First-principles data

According to AK13, LiGaSnSe4 (Ama2) has a directionally averaged hole effective mass (harmonic mean) of 1.131 m0.
At the r2SCAN level, Mg4CuPdGe2 (P-6m2) ([1-100] axis strained uniaxially by +2%) shows a unit-cell edge length a of 4.386 Å, a lattice constant c of 8.658 Å, a density of 4.824 g/cc, a mean NN distance of 2.682 Å, a minimum distance from Pd to its nearest neighbors of 2.506 Å and a longest Pd bond length in the first coordination shell of 2.527 Å.
According to LAK, Pb5GeO8 (P-1) (+1% biaxial strain in the (001) plane) (remark: doubtful) has a directionally averaged hole effective mass (harmonic mean) of 2.160 m0.
At the r2SCAN level, Pb4HgS5 (R-3m) (remark: doubtful) shows a me* of 0.25 m0.